InGaAl2B2Sb6 [P1] by BEEF-vdW (remark: doubtful: it includes the strain energy of another functional's geometry) => E_mix (ref. GaAlBSb3 and InAlBSb3, both Cm) 1.819 meV/atom